Computed values

Task: estimate the MACE-MPA-0 (machine-learned potential) result for ReNi4 (I4/m).
Answer: formation enthalpy -0.03 eV atom⁻¹

Q: What does PET-OMat-S (machine-learned potential) give for Mg2AsBr (R3m, no. 160)?
A: The formation enthalpy is -0.77 eV atom⁻¹.

Q: What does DFT (PBE) give for HfNbSn2O8 (P-4m2, no. 115)?
A: The formation enthalpy is -2.24 eV atom⁻¹.

Q: What does DFT (PBE) give for LaYRh6Sn4 (P6/mmm)?
A: The formation enthalpy is -0.62 eV atom⁻¹.